Computed values

w-Al0.67Sc0.33N(0001) capacitor (Cu(111) electrodes, shorted, V = 0), single-domain ordered alloy film of 8 cation planes, less abundant cation in zigzag chains, atomically sharp contacts to fcc copper strained to the film, first plane at the interface P points away from by r²SCAN+rVV10 (remark: not checked against measurements) → out-of-plane polar cation-anion offset in cation plane 1 0.49 Å, out-of-plane polar cation-anion offset in cation plane 2 0.49 Å, out-of-plane polar cation-anion offset in cation plane 3 0.50 Å, out-of-plane polar cation-anion offset in cation plane 4 0.50 Å, out-of-plane polar cation-anion offset in cation plane 5 0.50 Å, out-of-plane polar cation-anion offset in cation plane 6 0.50 Å